Simulation summary

Mo2CrN3 (molybdenum chromium nitride) [R-3c] by DFT-PBE (remark: doubtful: it includes the strain energy of another functional's geometry) -> ΔE vs. R-3 order 13.74 meV/atom
InGaO3 (indium gallium oxide) [R32], R3 configuration, 75% heteroatomic pairs by PW91 (remark: doubtful: it includes the strain energy of another functional's geometry) -> ΔE vs. R-3 order 18.93 meV/atom
ZnSiCl6 [P-3] by PBEsol+D3(BJ) (remark: doubtful: it includes the strain energy of another functional's geometry) -> ΔE vs. R-3 order 2.958 meV/atom